Computed values

formula & symmetry & case & lab value & theory & result \\
\hline
Al$_{2}$PSb & No. 122 & - & - & HSE06 hybrid DFT & calculated smallest direct gap 1.806 eV; hole mass (harmonic mean over directions) 0.334 m_e \\
Sr$_{2}$HfPtO$_{6}$ & No. 12 & at 20 GPa & - & HSE03 & calculated smallest direct gap 3.685 eV \\
PbZrP2O8 & C2/m & - & - & r2SCAN0 & calculated smallest direct gap 7.048 eV \\
GaB$_{3}$N$_{4}$ & No. 44 & at 8 GPa & - & HSE06@PBE & calculated smallest direct gap 3.408 eV \\
cinnabar-type HgSe & P3221 & +2.4% shear strain between [11-20] and [1-100] & unstrained HgSe (F-43m): band gap 0.0 eV (zero-gap material) & evGW@r2SCAN & calculated smallest direct gap 1.739 eV; median energy of the optical transitions 4.516 eV \\
BaAgTeF & No. 129 & - & - & r2SCANh & calculated smallest direct gap 2.764 eV \\
SrLa$_{2}$SnO$_{6}$ & No. 148 & - & - & HSE06 hybrid DFT & calculated smallest direct gap 5.891 eV; shear modulus (Hill average) 51.16 GPa; Young's modulus (Hill average) 130.8 GPa; elastic constant C11 210.6 GPa; elastic constant C12 90.68 GPa; elastic constant C13 39.26 GPa \\
calcium metagermanate wollastonite & No. 2 & - & - & r2SCAN meta-GGA & calculated smallest direct gap 4.320 eV \\